Simulation summary

According to harmonic transition-state theory on r²SCAN+rVV10//rev-vdW-DF2, the surface reaction SiBr3N(CH3)2_ads → N(CH3)2_ads + SiBr3_ads on C54 TiSi2(111), Si termination (remark: the same calculation in rev-vdW-DF2 missed its lab check on barriers; a lower path, on which other bonds change too, may exist; only an estimate, as no saddle converged; further bonds break past the saddle) has a log10 of the forward rate coefficient in s⁻¹ at 200 °C of 0.8, a log10 of the forward rate coefficient in s⁻¹ at 300 °C of 2.8, a log10 of the forward rate coefficient in s⁻¹ at 400 °C of 4.3, a log10 of the backward rate constant in site⁻¹ s⁻¹ at 300 °C and unit coverages of -2.6 and a log10 of the reaction probability per incident gas molecule at 300 °C of -9.5. According to harmonic transition-state theory on optB88-vdW//rev-vdW-DF2, the decomposition of a surface-bound C6 chain to 2 CCC adsorbates on the (111) surface of iridium (chain-C6: a chain of bare carbon atoms) (remark: the same calculation in rev-vdW-DF2 missed its lab check on barriers) has a log10 of the forward rate coefficient in s⁻¹ at 200 °C of -11.6, a log10 of the forward rate coefficient in s⁻¹ at 300 °C of -7.4, a log10 of the forward rate coefficient in s⁻¹ at 400 °C of -4.3 and a log10 of the backward rate constant in site⁻¹ s⁻¹ at 300 °C and unit coverages of 1.4. According to harmonic transition-state theory on r²SCAN+rVV10//rev-vdW-DF2, the reaction MoCp(CO)2(NO)* → MoCp(CO)(NO)* + CO* on Mo(110) (remark: the same calculation in rev-vdW-DF2 missed its lab check on barriers; it probably has a faster way to split) has a log10 of the forward rate coefficient in s⁻¹ at 200 °C of 7.6, a log10 of the forward rate coefficient in s⁻¹ at 300 °C of 8.6, a log10 of the forward rate coefficient in s⁻¹ at 400 °C of 9.3, a log10 of the backward rate constant in site⁻¹ s⁻¹ at 300 °C and unit coverages of 6.0 and a log10 of the reaction probability per incident gas molecule at 300 °C of 0.0. According to harmonic transition-state theory on r²SCAN+rVV10//rev-vdW-DF2, the decomposition of surface-bound WO2Br2 to surface-bound WO2Br and bromine adatom on W(110) (remark: the same calculation in rev-vdW-DF2 missed its lab check on barriers; a bond is so stretched that an adsorbate may be little more than its pieces) has a log10 of the forward rate coefficient in s⁻¹ at 200 °C of 8.7, a log10 of the forward rate coefficient in s⁻¹ at 300 °C of 9.4 and a log10 of the forward rate coefficient in s⁻¹ at 400 °C of 9.9. At the harmonic transition-state theory on rev-vdW-DF2 level, the dissociation step *CH3C(CH)CH → *CH3CCH + *CH on the (110) facet of RhAl terminated by both Al and Rh (remark: this method missed its lab check on barriers; the saddle has no imaginary mode on a rigid slab; the barrier may be too low, as DFT didn't follow the whole path) shows a log10 of the forward rate coefficient in s⁻¹ at 200 °C of 0.9, a log10 of the forward rate coefficient in s⁻¹ at 300 °C of 3.1, a log10 of the forward rate coefficient in s⁻¹ at 400 °C of 4.6 and a log10 of the backward rate constant in site⁻¹ s⁻¹ at 300 °C and unit coverages of 3.3. At the harmonic transition-state theory on optB88-vdW//rev-vdW-DF2 level, AlH(CH3)2I(a) + Cu(a) → Al(CH3)2I(a) + CuH(a) on θ-CuAl2(001) (Al-terminated) (remark: the same calculation in rev-vdW-DF2 missed its lab check on barriers; the surface itself rearranges; only an estimate, as no saddle converged) shows a log10 of the forward rate coefficient in s⁻¹ per surface site at 200 °C, for unit coverages of the reactants of 1.3, a log10 of the forward rate coefficient in s⁻¹ per surface site at 300 °C, for unit coverages of the reactants of 3.1 and a log10 of the forward rate coefficient in s⁻¹ per surface site at 400 °C, for unit coverages of the reactants of 4.3. According to harmonic transition-state theory on r²SCAN+rVV10//rev-vdW-DF2, the reaction cyclo[CH2CH2CH2CHCH]* → cyclo[CH2CH2CHCHCH]* + H* on Si-terminated Mo3Si(110) (remark: the same calculation in rev-vdW-DF2 missed its lab check on barriers) has a log10 of the forward rate coefficient in s⁻¹ at 200 °C of 5.9, a log10 of the forward rate coefficient in s⁻¹ at 300 °C of 7.2, a log10 of the forward rate coefficient in s⁻¹ at 400 °C of 8.1, a log10 of the backward rate constant in site⁻¹ s⁻¹ at 300 °C and unit coverages of 8.4 and a log10 of the reaction probability per incident gas molecule at 300 °C of -3.2. According to harmonic transition-state theory on optB88-vdW//rev-vdW-DF2, the elementary step CH2CH* + O* → CH2C* + OH* on Ru(10-11) (remark: the same calculation in rev-vdW-DF2 missed its lab check on barriers) has a log10 of the forward rate coefficient in s⁻¹ per surface site at 200 °C, for unit coverages of the reactants of 2.9, a log10 of the forward rate coefficient in s⁻¹ per surface site at 300 °C, for unit coverages of the reactants of 4.8, a log10 of the forward rate coefficient in s⁻¹ per surface site at 400 °C, for unit coverages of the reactants of 6.2 and a log10 of the backward rate constant in site⁻¹ s⁻¹ at 300 °C and unit coverages of 4.4. At the harmonic transition-state theory on optB88-vdW//rev-vdW-DF2 level, the reaction CHCHCHCHCC* → CCHCHCHCC* + H* on Cu(111) (remark: the same calculation in rev-vdW-DF2 missed its lab check on barriers) shows a log10 of the forward rate coefficient in s⁻¹ at 200 °C of 4.9, a log10 of the forward rate coefficient in s⁻¹ at 300 °C of 6.3, a log10 of the forward rate coefficient in s⁻¹ at 400 °C of 7.3 and a log10 of the backward rate constant in site⁻¹ s⁻¹ at 300 °C and unit coverages of 7.1. According to harmonic transition-state theory on RPBE//rev-vdW-DF2, the reaction CF3C(O)2CHC(CF3)O* → hfac* + O* on Rh(111) (hfac: hexafluoroacetylacetonate) has a log10 of the forward rate coefficient in s⁻¹ at 200 °C of 9.0, a log10 of the forward rate coefficient in s⁻¹ at 300 °C of 9.6, a log10 of the forward rate coefficient in s⁻¹ at 400 °C of 10.1 and a log10 of the backward rate constant in site⁻¹ s⁻¹ at 300 °C and unit coverages of 3.5. According to harmonic transition-state theory on RPBE//rev-vdW-DF2, the reaction cyclo[CH(Si)CHCHCHCH]* → (Cp)* + Si* on Ni-terminated δ-Ni2Si(100) (axes b < a < c) has a log10 of the forward rate coefficient in s⁻¹ at 200 °C of 7.1, a log10 of the forward rate coefficient in s⁻¹ at 300 °C of 8.3 and a log10 of the forward rate coefficient in s⁻¹ at 400 °C of 9.1. At the harmonic transition-state theory on r²SCAN+rVV10//rev-vdW-DF2 level, the reaction CN* → C* + N* on Al-terminated Al3Ta(110) (remark: the same calculation in rev-vdW-DF2 missed its lab check on barriers) shows a log10 of the forward rate coefficient in s⁻¹ at 200 °C of -4.1, a log10 of the forward rate coefficient in s⁻¹ at 300 °C of -1.1, a log10 of the forward rate coefficient in s⁻¹ at 400 °C of 1.0 and a log10 of the backward rate constant in site⁻¹ s⁻¹ at 300 °C and unit coverages of 2.6.